Calculated properties

When zinc-blende SnSb is calculated with DFT (PBE), the enthalpy of formation is 0.2 eV atom⁻¹. We ran DFT (LDA) on perovskite RbMnF3 in Pm-3m (remark: not the ground state; doubtful: it includes the strain energy of another functional's geometry) and found that its enthalpy of formation is -2.7 eV atom⁻¹. When SrCa<sub>2</sub>V<sub>2</sub>O<sub>7</sub> in Cmcm is calculated with PBE+U, the enthalpy of formation is -3.0 eV atom⁻¹. When SnCdZn<sub>2</sub>O<sub>4</sub> in Amm2 is calculated with WC (remark: doubtful: it includes the strain energy of another functional's geometry), the enthalpy of formation is -1.3 eV atom⁻¹.